Calculated properties

At the HSE06 ΔSCF on r2SCAN geometries level, a vacancy of O in rutile SnO2 (P42/mnm) (charge +2, atom: Sn with 5 O at 1.97 to 2.05 Å, 2.3 Å from the defect) (remark: such values missed their lab check, which had only other elements) shows a Sn 3d core-level shift (CLS) referenced to the ideal bulk crystal of 1.21 eV.

According to HSE06 ΔSCF on r2SCAN geometries, substitutional Sn on the Hf site neighboring substitutional Sn on the Hf site in monoclinic hafnia (P2₁/c) (charge 0, atom: Sn with 7 O at 2.04 to 2.43 Å, part of the defect) (remark: such values missed their lab check, which had only other elements) has a Sn 3d BE shift referenced to the tin-on-hafnium defect with charge 0 of 0.01 eV.

At the HSE06 ΔSCF on r2SCAN geometries level, Sn on Si's site next to interstitial C in diamond cubic Si (Fd-3m) (charge 0, atom: Sn with 4 Si at 2.55 to 2.67 Å, part of the defect) (remark: such values missed their lab check, which had only other elements; one k-point can split like atoms by about 0.3 eV) shows a Sn 3d BE shift referenced to the tin-on-silicon defect with charge 0 of 0.24 eV.

At the HSE06 ΔSCF on r2SCAN geometries level, Sn on Si's site next to interstitial Li in α-quartz SiO2 (P3221) (charge +1, atom: Sn with 4 O at 1.89 to 1.96 Å, part of the defect) (remark: such values missed their lab check, which had only other elements) shows a Sn 3d BE shift referenced to the tin-on-silicon defect with charge 0 of 1.25 eV.